melt-quenched amorphous InGaZnO4 (quench rate 270 K/ps), O atom (neighbours Ga at 1.89 Å (which has 4 O), Zn at 1.99 Å (4 O), Zn at 2.02 Å (4 O), Ga at 2.08 Å (5 O)), quenched structure 8, no defects
functional: r2SCAN ΔSCF
remark: not checked against measurements; a learned potential made the glass
O 1s chemical shift in binding energy, referenced to the average of all O sites in the defect-free film: 0.44 eV

amorphous mixed oxide of indium, gallium and zinc in the atomic proportions 1:3:2, O atom (neighbours Ga at 1.83 Å (which has 3 O), Ga at 1.94 Å (4 O), Zn at 2.07 Å (4 O); 1.97 Å from the defect) at an O vacancy holding one H (charge +1; as H on metal; the missing O was bonded to 3 Ga; nearest metals Ga at 1.7 Å, Ga at 1.9 Å, Ga at 2.0 Å, Zn at 3.5 Å and Zn at 3.5 Å)
functional: HSE06 ΔSCF on r2SCAN geometries
remark: not checked against measurements; a learned potential made the glass; without the cell's charged background, about 0.2 eV higher per unit of positive charge
O 1s chemical shift in binding energy, referenced to the average of all O sites in the defect-free film: 0.19 eV

bare, unpassivated NiSi(010) (space group No. 62, Pnma setting, b shortest), O atom (bonded to 2 Si of the surface) of reacted NO (split into N (on Ni and Si) and O (on Si)), coverage 0.89 × 10¹⁴ cm⁻²
functional: PBEsol ΔSCF on r2SCAN+rVV10 geometries
remark: not checked against measurements; the thin slab distorts; the surface is metastable, as it has a lower form; other products may be lower
ΔBE(O 1s) vs. O bonded to 2 H in gas-phase H2O, after adding the work function Φ of the adsorbate-free surface: -4.61 eV

bare rutile-phase TiO2 (110) substrate, O atom (in ClMoO2; bonded to Mo) of the adsorbed product of the step MoO2Cl2 → MoO2Cl* + Cl*, coverage 0.87 × 10¹⁴ cm⁻²
functional: r2SCAN ΔSCF on r2SCAN+rVV10 geometries
remark: not checked against measurements; the product may have lower forms
O 1s BE shift (reference: O attached to Mo in MoO2Cl2 vapor): -1.69 eV
initial-state component of the O 1s binding energy shift with respect to O bound to Mo in gaseous MoO2Cl2: 0.16 eV
final-state component ΔE_final of the O 1s shift from O bonded to Mo in MoO2Cl2 gas: -1.85 eV

4H-SiC substrate with its polar faces covered by nitrided SiO2, O atom (bonded to 1 H at 1.03 Å, 1 C at 1.57 Å and 1 Si at 1.79 Å; bonded to the added H; 0.7 Å into the amorphous SiO2 from the interface at the C face (000-1) of 4H-SiC) at interstitial H (charge +1; 0.8 Å into the amorphous SiO2 from the interface at the C face (000-1) of 4H-SiC) in a stack
functional: PBEsol ΔSCF on HSE06 geometries
remark: atoms' shifts narrowly missed their lab check; one small model of the interface
O 1s BE shift (reference: mean peak position inside the amorphous SiO2, defect absent): 2.35 eV
initial-state component of the O 1s binding-energy shift, referenced to the average peak position inside the pristine a-SiO2: 3.47 eV
final-state relaxation component of the oxygen 1s photoemission shift from the average line inside the amorphous SiO2 before the defect is introduced: -1.12 eV

bare Rh(111), O atom (bonded to H and C, and to Rh of the surface) of intact adsorbed MeOH, coverage 1.01 per nm²
functional: r2SCAN ΔSCF on r2SCAN+rVV10 geometries
remark: not checked against measurements
core-level O 1s binding-energy shift (relative to O bonded to H and C in gaseous MeOH, after adding the adsorbate-free surface's work function): -0.97 eV
initial-state part of the O 1s shift (relative to O bonded to H and C in gaseous MeOH, after adding the adsorbate-free surface's work function): 2.48 eV
final-state (screening) part of the O 1s shift (relative to O bonded to H and C in gaseous MeOH, after adding the adsorbate-free surface's work function): -3.45 eV

bare Cu(111), O atom (in O2S; bonded to S, and to Cu of the surface; one of 2 alike) of reacted SO2Cl2 (split into O2S (on Cu) and 2 × Cl (on Cu)), coverage 1.14 per nm²
functional: r2SCAN ΔSCF on r2SCAN+rVV10 geometries
remark: not checked against measurements; other products may be lower
chemical shift of the oxygen 1s binding energy relative to oxygen bonded to sulfur in SO2Cl2 vapour, corrected by adding the work function of the adsorbate-free surface: -3.93 eV
O 1s BE shift, initial-state part (adsorbate-free surface WF added, reference: O bonded to S in gas-phase SO2Cl2): 0.11 eV
final-state component ΔE_final of the O 1s shift from O bonded to S in SO2Cl2 gas, after addition of the work function of the surface without adsorbate: -4.04 eV

TiN(001)/m-HfO2(010)/TiN(001) stack, O atom (bonded to 3 Hf at 2.02 to 2.09 Å; 2.5 Å from the defect's centre; 4.3 Å into the monoclinic HfO2(010) from the electrode's outer plane) at interstitial O (2.1 Å into the monoclinic HfO2(010) from the electrode's outer plane) in a stack
functional: r2SCAN ΔSCF
remark: atoms' shifts narrowly missed their lab check; one small model of the interface; the stack has a lower, rebuilt form; includes a wider rearrangement of the stack; atoms move off their sites
O 1s core-level shift (CLS) referenced to the same atom in the defect-free cell: -0.78 eV